Simulation summary

Calculations on MgZnMo2O8 (space group P2, No. 3) (+1.5% shear strain between [010] and [001]) with DFT-r2SCAN yield a mean electron mass of 1.45 electron masses.
With DFT-HSE06, we obtain for RbBrCl2 (space group R-3m) (-2% biaxial strain in the (0001) plane) a mean electron mass of 0.99 electron masses.
With TPSS, we obtain for BaSr2CaS4 (space group Cmmm, No. 65) (-3% biaxial strain in the (001) plane) a mean electron mass of 0.41 electron masses.
Calculations on C6H10Cl4N4Pt (space group P-1) (at 0.5 GPa) with HISS (remark: doubtful) yield a mean electron mass of 2.35 electron masses.
Calculations on SrSc2S4 (space group I422, No. 97) with DFT-r2SCAN yield a mean electron mass of 0.86 electron masses.
With DFT (LDA), we obtain for Cs2LiNF6 (space group Fm-3m, No. 225) (at 9 GPa) a mean electron mass of 1.74 electron masses.
Calculations on Al3BNP3 (space group Cm, No. 8) with DFT-r2SCAN yield a mean electron mass of 0.24 electron masses.
Calculations on Sn2Cd6S7Se (space group P3m1, No. 156) with DFT-PBEsol yield a mean electron mass of 0.28 electron masses.
Calculations on Ba2SrMgS4 (space group P2/m, No. 10) with DFT-HSE06 yield a mean electron mass of 0.45 electron masses.
Calculations on RbZnP (space group P-6m2, No. 187) with DFT (LDA) yield a mean electron mass of 0.15 electron masses.
With TASK, we obtain for Pb2ZrTiO6 (space group P4/mmm, No. 123) (remark: doubtful) a mean electron mass of 0.87 electron masses.
With DFT-r2SCAN, we obtain for MgCaSTe (space group Amm2, No. 38) a mean electron mass of 0.25 electron masses.